DFT results

bare Si(001)-2×1 surface, reaction H2O(g) → OH* + H* (dissociative adsorption) at the two atoms of one dimer (bare Ge and bare Ge), lateral cell area of 2.36 nm² by transition-state theory on rev-vdW-DF2//r²SCAN+rVV10 (remark: r2SCAN+rVV10 missed its lab check on barriers; the adsorbed state is at another site) → log10 of the rate constant of crossing the barrier in s⁻¹ (from the adsorbed state, 400 °C) 5.6, log10 of the rate constant of crossing the barrier in s⁻¹ (from the adsorbed state, 600 °C) 7.2, log10 of the rate constant of crossing the barrier in s⁻¹ (from the adsorbed state, 800 °C) 8.2, log10 of the rate constant of crossing the barrier in s⁻¹ (from the adsorbed state, 1000 °C) 8.9
otherwise clean Si(001)-2×1, strained by −3.0% in its plane, reaction GeH3* → GeH2* + H* (decomposition of an adsorbed fragment; the group's H moves to a surface Si atom that is two bonds from its site, and its Ge atom bonds to a surface Si atom that is bonded to its site) at the two atoms of one dimer (Si-GeH3 and Si-H), 2.22 nm² cell by transition-state theory on r²SCAN+rVV10 (remark: this method missed its lab check on barriers; a bare dimer is flat rather than buckled in some state; a state with two lone dangling bonds may have a lower, spin-polarized form) → log10 of the rate constant of crossing the barrier in s⁻¹ (400 °C) 8.0, log10 of the rate constant of crossing the barrier in s⁻¹ (600 °C) 9.1, log10 of the rate constant of crossing the barrier in s⁻¹ (800 °C) 9.8, log10 of the rate constant of crossing the barrier in s⁻¹ (1000 °C) 10.3
amorphous SiO2 with 4.1 OH/nm², reaction O-SiH2(NEt2)* → O-SiH2(NHEt)* + CH2=CH2 (alkene elimination; following O-H* + SiH2(NEt2)2 → O-SiH2(NEt2)* + HNEt2; the grafted Si is bonded to one O of the surface), lateral cell area of 1.45 nm² by transition-state theory on HSE06-D3(BJ)//r²SCAN+rVV10 (remark: not checked against measurements; one patch of a glass that a learned potential made) → log10 of the rate constant of crossing the barrier in s⁻¹ (100 °C) -14.0, log10 of the rate constant of crossing the barrier in s⁻¹ (200 °C) -8.3, log10 of the rate constant of crossing the barrier in s⁻¹ (300 °C) -4.5, log10 of the rate constant of crossing the barrier in s⁻¹ (400 °C) -1.9
otherwise hydrogen-covered germanium (001)-(2×1) surface, reaction CH3* + H* → CH4(g) (recombinative desorption) at the two atoms of one dimer (Ge-CH3 and Ge-H), lateral cell area of 2.56 nm² by transition-state theory on HSE06-D3(BJ)//r²SCAN+rVV10 with a ωB97M-V cluster correction (remark: r2SCAN+rVV10 missed its lab check on barriers) → log10 of the rate constant of crossing the barrier in s⁻¹ (300 °C) -9.8, log10 of the rate constant of crossing the barrier in s⁻¹ (400 °C) -6.3, log10 of the rate constant of crossing the barrier in s⁻¹ (500 °C) -3.7